According to r2SCAN meta-GGA, La5Ir2Pt2 [Cmce, orthorhombic] has a calculated band gap of 0.00 eV.